Computed values

H interstitial defect in the vicinity of the orthorhombic Hf$_{0.5}$Zr$_{0.5}$O$_{2}$(100)/a-Al$_{2}$O$_{3}$ interface, orthorhombic Hf$_{0.5}$Zr$_{0.5}$O$_{2}$, 6.4 Å from interface 1, O CN = 1 at q = +1, Hf CN = 1 and Zr CN = 2 at q = -1 by TASK (remark: one site in one model; shallow levels aren't counted) => lowest-formation-energy charge state at the VBM of orthorhombic Hf$_{0.5}$Zr$_{0.5}$O$_{2}$ 1 e, equilibrium defect charge state for E$_{F}$ at the orthorhombic Hf$_{0.5}$Zr$_{0.5}$O$_{2}$ CBM -1 e
hydroxylated wurtzite ZnO(0001), with 5.6 bridging OH per nm², C atom (in C5H13InNO; bonded to 2 H and 2 C) of the adsorbed product of the step O-InMe(dmp)* + H2O → O-In(OH)(dmp)* + CH4 (earlier: InMe2(dmp) binds at O-H and loses Me as CH4; dmp = 3-dimethylaminopropyl), coverage 0.92 per nm² by PBEsol ΔSCF on r2SCAN+rVV10 geometries (remark: its lab check passed, but had no case like this; the slab has an unscreened polarization field; the slab's own field lowers the top's lines by roughly 0.2 eV against the substrate's; the product may have lower forms) => C 1s binding energy (referenced to the vacuum level of the adsorbate-free surface, calibrated to one measured line) 288.79 eV
the reaction Si2H6* → 2 SiH3* on Co/Si-terminated CoSi(100) precovered with 0.6 iPr-dad per nm², 1.56 nm² cell, iPr-dad: 1,4-diisopropyl-1,4-diazabutadiene by optB88-vdW//rev-vdW-DF2 (remark: not checked against measurements; it may split as it lands) => reaction energy with each species adsorbed separately -0.27 eV
excess oxygen atom in a-Ti$_{60}$Ni$_{40}$, in a single cell, at the most stable site, nearest Ti atoms at 2.09, 2.09, 2.12, 2.13, 2.14, 2.17 Å, bare DFT energy without ZPE by r2SCAN meta-GGA (remark: not checked against measurements; a learned potential made the glass) => lowest site solution energy per atom referenced to gaseous O$_{2}$ in its triplet state -5.87 eV
cyclo[C(CH$_{2}$CH$_{3}$)CH$_{2}$CH$_{2}$CH$_{2}$CH$_{2}$](ads) → cyclo[C(CH$_{2}$CH$_{3}$)CH$_{2}$CH$_{2}$CH$_{2}$CH](ads) + H(ads) over Al-terminated NiAl (100) by r2SCAN+rVV10//rev-vdW-DF2 (remark: the same calculation in rev-vdW-DF2 missed its lab check) => barrier height from the adsorbed reactant to the transition state 1.08 eV
iridium (100) surface, bare before adsorption, with 0.9 × 10¹⁴ Cl atoms/cm² adsorbed, A = 1.18 nm² per surface cell by r2SCAN+rVV10 (remark: from a provisional projection) => avg. ICOHP (Ir–Ir back bonds, intact), before modification, surface Ir binding 1 added Cl -1.62 eV, mean ICOHP per intact Ir–Ir back bond in the modified surface, surface Ir carrying 1 added Cl -1.47 eV
SiO$_{2}$(101) (α-cristobalite, 4.9 single silanols/nm²), reaction O-SiH(NMe2)2* + H2O → O-Si(NMe2)2(OH)* + H2 (co-reactant's ligand exchange; following O-H* + SiH(NMe2)3 → O-SiH(NMe2)2* + HNMe2; the grafted Si is bonded to one O of the surface), lateral cell size 1.63 nm² by transition-state theory on RPBE//r2SCAN+rVV10 (remark: r2SCAN+rVV10 missed its lab check on barriers; a higher saddle may lie on the way) => log10 of the first-order rate constant in s⁻¹ for barrier crossing from the adsorbed state at 300 °C -3.2, log10 of the first-order rate constant in s⁻¹ for barrier crossing from the adsorbed state at 400 °C -0.9
interfacial N dangling bond backed by two Si and one Ga, with F added, in Si$_{3}$N$_{4}$ on the polar faces of Al$_{0.25}$Ga$_{0.75}$N, a-Si$_{3}$N$_{4}$, 1.4 Å from interface 1 on metal-polar Al$_{0.25}$Ga$_{0.75}$N(0001) by HSE06 hybrid DFT (remark: one site in one model; the site was built around H, so may be tight; a lower structure may be missing; the passivant doesn't stay bonded at the defect; the defect moves or rebonds away from this site; not checked against measurements) => energy of reaction for passivation, with the atomic chemical potential fixed by F$_{2}$ molecules and E$_{F}$ at the centre of the Al$_{0.25}$Ga$_{0.75}$N band gap (negative if energy is released) -1.01 eV, passivation energy E$_{pass}$ (HF in, 1/2 H$_{2}$ out, negative = exothermic) at midgap Fermi level of Al$_{0.25}$Ga$_{0.75}$N 1.90 eV
B3 AlAs, vacancy on the aluminum sublattice (V$_{Al}$), net magnetization 3 μB (q = 0), 2 μB (q = -1) by HSE06 hybrid DFT (remark: the spin is unsure; the carrier changes its orbital on the way; from an extrapolated curve; such barriers missed their lab check, and real ones can be far lower) => classical barrier for electron capture at charge state 0 (configuration-coordinate diagram) 0.93 eV, classical barrier for hole capture at charge state -1 (configuration-coordinate diagram) 0.29 eV
CH$_{3}$CH(CH$_{3}$)OH* → CH$_{3}$CH(CH$_{3}$)O* + H* on Rh(111) with 2.5 Me-amd per nm², 1.57 nm² cell, Me-amd: N,N'-dimethylacetamidinate by harmonic transition-state theory on r2SCAN+rVV10//rev-vdW-DF2 (remark: the same calculation in rev-vdW-DF2 missed its lab check on clean surfaces' barriers; the slab's lower magnetic state isn't used; may be too fast, as any rise to the separated fragments isn't counted) => log₁₀ of the forward rate constant k$_{f}$ (s⁻¹) at 200 °C 7.2, log₁₀ of the forward rate constant k$_{f}$ (s⁻¹) at 300 °C 8.0, log₁₀ of the forward rate constant k$_{f}$ (s⁻¹) at 400 °C 8.6
the gas-phase protolysis NbCl4F + HF → NbCl3F2 + HCl by transition-state theory with Eckart tunneling on PBE0-D3(BJ)//ωB97X-D3(BJ) (remark: the same calculation in ωB97M-V missed its lab check on rates) => log10(k$_{∞}$/cm³ molecule⁻¹ s⁻¹) at 100 °C -13.5, log10(k$_{∞}$/cm³ molecule⁻¹ s⁻¹) at 200 °C -13.4, log10(k$_{∞}$/cm³ molecule⁻¹ s⁻¹) at 300 °C -13.2, log10(k$_{∞}$/cm³ molecule⁻¹ s⁻¹) at 400 °C -13.1
(Mg, Si) co-doped layered hexagonal Al$_{0.67}$Sc$_{0.33}$N with 4.17% Mg and 4.17% Si on the cation sites, layers held flat, cell and ions relaxed to zero stress, single Al$_{28}$Sc$_{16}$Si$_{2}$Mg$_{2}$N$_{48}$ SQS cell by r2SCAN+rVV10 => cell volume normalised by the number of cation sites 21.84 Å^3, ratio of lattice constants c/a 1.241
hydrogen interstitial defect in a-In-Zn-O, In/Zn = 1/1, simulation cell of 162 atoms, sample ID 5 by r2SCAN + transition-state theory (remark: a learned potential made the glass; the activation energy is too high, to judge by measurements) => base-10 logarithm of the diffusivity prefactor D$_{0}$ in cm²/s in the +1 charge state, 100–400 °C -0.8
wurtzite AlN, zirconium dopant on an aluminum site neighboring a boron dopant on an aluminum site (Zr$_{Al}$–B$_{Al}$), net charge -1, S = 1 spin state, roughly Cs-symmetric by PBEsol on HSE06 geometries (remark: sensitive to the k-mesh) => integrated spin density summed over all Al sites 0.57 electrons, integrated spin density summed over all B sites 0.02 electrons, integrated spin density summed over all N sites 0.52 electrons, integrated spin density summed over all Zr sites 0.88 electrons
SiH$_{3}$SiH$_{2}$/Si-terminated NbSi$_{2}$(10$\bar{1}$2) with an I precoverage of 5.2 nm⁻², lateral cell area: 1.53 nm² by rev-vdW-DF2 (remark: this method missed its lab check on clean surfaces; the layer rearranges into a higher form than its reference, and a lower one may exist; an adsorbed state may be short-lived; the clean surface was searched harder than the layer) => ΔΔE_ads vs. clean surface (positive = weaker binding) 0.70 eV
wurtzite GaN, phosphorus dopant on a nitrogen site neighboring a lithium dopant on a gallium site (P$_{N}$–Li$_{Ga}$), charge +1, spin 1/2, about C1 symmetry, nucleus: Ga with 4 N at 1.92 to 2.00 Å, 3.03 Å from the atom with the most spin by DD-PBE0 on HSE06 geometries (remark: this charge is never the stable one) => ⁶⁹Ga nuclear quadrupole coupling eQV_zz/h 21.2 MHz, spin-up minus spin-down electron count in the atom's Voronoi cell 0.002 electrons
HF + Ge(OH)(SiH$_{3}$)$_{3}$ → H$_{2}$O + GeF(SiH$_{3}$)$_{3}$ (in water), undissociated solutes at 1 mol L⁻¹ in pure water, no explicit solvent molecules by ωB97M-V/C-PCM//B3LYP-D4 (remark: checked against only a few measurements) => reaction Gibbs energy Δ$_{r}$G at 25 °C -30.9 kJ mol⁻¹
amorphous Al2O3 with 7.2 OH per nm², band of the O-H stretch of hydrogen-bonded OH bonded to two Al (the higher in wavenumber of 2 such; one mode per cell) at the reacting site after the step O-H* + HfCl4 → O-HfCl3* + HCl, 1.1 nm² cell by DFT (PBEsol) (remark: not checked against measurements; one small patch, and a learned potential made the glass; other bonds also changed, which the equation doesn't show; the product may have lower forms; rough, from few k-points) => total in-plane IR intensity per cell (both components added) 230 km/mol
Ta in Im$\bar{3}$m, #229, randomly placed Ge atoms on Ta sites, N$_{defects}$/N$_{sites}$ = 6.0/100, static ions, directional average by r2SCAN + Kubo-Greenwood on PBEsol geometries => ρ$_{0}$ 35.4 μΩ·cm, concentration-normalised residual resistivity of the defects 5.9 μΩ cm per % of sites
rhombohedral LaAlO$_{3}$, diffusion of interstitial gallium, path: the lowest for long-range travel along one line, charge +3 by HSE06 hybrid DFT (remark: rough, as the host's stress is far from linear; a rival form or path lies close; not checked against measurements) => lowest eigenvalue of the saddle-point elastic dipole tensor relative to the orientation-averaged ground state (positive for lattice expansion) -4.9 eV, ΔP$_{2}$ (ΔP$_{1}$ ≤ ΔP$_{2}$ ≤ ΔP$_{3}$), principal values of the saddle-point elastic dipole minus the orientation-averaged ground-state dipole, positive = expansive -3.4 eV, maximum eigenvalue of the elastic dipole difference P$_{saddle}$ − ⟨P$_{gs}$⟩, with ⟨ ⟩ the average over orientations (positive = expansive) 28.5 eV
isolated Rh adatom at the A step of stepped Ni(111) (square microfacet) by r2SCAN+rVV10 => energy at the lower step edge relative to the terrace -1.395 eV
bare β-Si3N4(0001), surface N atom (bonded to 2 Si, and to Si of the adsorbate; 0.2 Å below the adsorbate-free surface's top heavy atom; one of 2 alike) beside reacted Si2Cl6 (split into Cl4Si2 (on N and Si) and 2 × Cl (on Si)), coverage 0.67 per nm² by r2SCAN on r2SCAN+rVV10 geometries (remark: the surface is metastable, as it has a lower form; other products may be lower) => ground-state QTAIM charge of N -2.27 e, final-state partial charge on N from Bader analysis, including the charge of the core hole -1.71 e
amorphous indium-gallium oxide (1:5 In:Ga), O atom (bonded to 3 Ga at 1.85 to 1.92 Å), undefected host, quenched structure no. 7 by HSE06 on r2SCAN geometries (remark: such values missed their lab check; a learned potential made the glass) => ¹⁷O quadrupolar coupling constant C_Q 6.90 MHz
bare W(110) surface, O atom (in C3NiO3; bonded to C, and to W of the surface; one of 2 alike) of the adsorbed product of the step Ni(CO)4 → Ni(CO)3* + CO*, surface coverage 0.88 nm⁻² by r2SCAN ΔSCF on r2SCAN+rVV10 geometries (remark: its lab check passed, but had no case like this; the product may have lower forms) => O 1s core-level binding energy relative to E$_{F}$ (calibrated against one experimental peak) 530.68 eV